Computed values

| Formula | Case | Method | Remark | ¹¹⁵In quadrupolar coupling constant C_Q [MHz] | EFG tensor asymmetry |
|---|---|---|---|---|---|
| a-In-Zn-O (cation ratio In:Zn = 5:1) | In atom (bonded to 6 O at 2.10 to 2.34 Å), quenched structure 5, no defects | r2SCAN | such values missed their lab check, which had only other elements; a learned potential made the glass | -105 | 0.86 |